First-principles data

r²SCAN run on Fe8Sn in I4/mmm finished: colour CIELAB (L*) = 79, colour CIELAB (a*) = 1, colour CIELAB (b*) = 3, colour CIELAB (C*) = 3
r²SCAN run on Pd6Zn in R-3m finished: colour CIELAB (L*) = 83, colour CIELAB (a*) = 0.00, colour CIELAB (b*) = 4, colour CIELAB (C*) = 4
r²SCAN run on RuAl8 in I4/mmm finished: colour CIELAB (L*) = 86, colour CIELAB (a*) = 1, colour CIELAB (b*) = 2, colour CIELAB (C*) = 3
r²SCAN run on BaSrIn in I4mm finished: colour CIELAB (L*) = 77, colour CIELAB (a*) = 0.00, colour CIELAB (b*) = 10, colour CIELAB (C*) = 10
r²SCAN run on CaRh3B2 in P6/mmm finished: colour CIELAB (L*) = 75, colour CIELAB (a*) = -1, colour CIELAB (b*) = 10, colour CIELAB (C*) = 10
r²SCAN run on NiAu4Zn5 in P4/mmm finished: colour CIELAB (L*) = 84, colour CIELAB (a*) = 3, colour CIELAB (b*) = 4, colour CIELAB (C*) = 5
r²SCAN run on ZrPd15In4 in P4/mmm finished: colour CIELAB (L*) = 84, colour CIELAB (a*) = 1, colour CIELAB (b*) = 4, colour CIELAB (C*) = 4
r²SCAN run on Y3Ge2S in Immm finished: colour CIELAB (L*) = 65, colour CIELAB (a*) = 4, colour CIELAB (b*) = 5, colour CIELAB (C*) = 6